DFT results

## elpasolite Cs2NaInCl6
r2SCAN+D3(BJ) results
static relative permittivity: 6.8

## Y2Ag2TeSSe2 (space group Cm, no. 8)
DFT (r2SCAN) results
remark: doubtful
static relative permittivity: 17.8

## LaSeO3F (space group P-1, no. 2), -3% strain applied along the [001] axis
DFT (r2SCAN) results
static relative permittivity: 8.8

## CdZnAl4O8 (space group F-43m)
DFT-PBEsol results
static relative permittivity: 9.5

## ZnSiGeO5 (space group C2/c, no. 15)
DFT (r2SCAN) results
static relative permittivity: 9.7

## Ca4PCl5 (space group C2/m, no. 12), +2% strain applied along the [100] axis
DFT-PBEsol results
static relative permittivity: 7.9

## Sr2TaNbO7 (space group Cm, no. 8), biaxial ε_∥ = -3%, (001) plane
DFT (r2SCAN) results
static relative permittivity: 9.3

## Cd4As3P5 (space group P2, no. 3)
DFT-PBEsol results
remark: doubtful
static relative permittivity: 17.3

## ZrGeO4 (space group Cmmm, no. 65), biaxial ε_∥ = +1.5%, (001) plane
DFT-PBEsol results
static relative permittivity: 26.6

## Ga3AlPAs3 (space group Pmm2, no. 25), biaxial ε_∥ = +3%, (001) plane
DFT (r2SCAN) results
remark: doubtful
static relative permittivity: 12.9

## chalcopyrite AgAlSe2, +2% strain applied along the [100] axis
DFT (r2SCAN) results
static relative permittivity: 8.5

## CaSiN2 (space group I-42d, no. 122)
DFT-PBEsol results
static relative permittivity: 14.9

## LiNbO3-type ZnTiO3 (space group R3c, no. 161), -3% strain applied along the [0001] axis
r2SCAN+D3(BJ)-ATM results
static relative permittivity: 36.8
experiment: unstrained ZnTiO3 (R-3): static permittivity = 19 (microwave dielectric resonator)

## Cd2AlNO2 (space group Cmc21, no. 36)
DFT-PBEsol results
remark: doubtful
static relative permittivity: 10.9

## AlSiCN (space group P3m1, no. 156), biaxial ε_∥ = -2.4%, (0001) plane
DFT-PBEsol results
static relative permittivity: 9.7

## β-Ga2O3 (space group C2/m), +1.2% biaxial strain in the (100) plane
DFT (r2SCAN) results
static relative permittivity: 11.3
experiment: unstrained Ga2O3 (C2/m): static permittivity = 10.2 (approximate value)

## cubic BaZrO3 (space group Pm-3m), +4.5% shear strain between [110] and [001]
DFT-PBEsol results
remark: doubtful: two programs disagree under PBEsol
static relative permittivity: 81.8
experiment: unstrained BaZrO3 (Pm-3m): static permittivity = 43 (ceramic, at 1 MHz)

## K4Na2Li2TeSe3 (space group Fmm2, no. 42)
DFT-PBEsol results
static relative permittivity: 10.3

## Ti2Pt2GeSi (space group R3m, no. 160), biaxial ε_∥ = -2%, (0001) plane
DFT-PBEsol results
remark: doubtful
static relative permittivity: 23.1

## InAl3P2Sb2 (space group C2, no. 5)
DFT-PBEsol results
remark: doubtful
static relative permittivity: 13.4

## SrScPO (space group Pmc21)
DFT-PBEsol results
static relative permittivity: 12.1

## Mg2In2O5 (space group R3m), +3% uniaxial strain along [0001]
DFT-PBEsol results
static relative permittivity: 15.6

## Fr2LuAgBr6 (space group Fm-3m, no. 225), -0.75% strain applied along the [110] axis
DFT-PBEsol results
static relative permittivity: 10.4

## Ca2ThS4 (space group Cmmm, no. 65), -4.5% strain along [001], no Poisson relaxation
DFT (r2SCAN) results
static relative permittivity: 10.7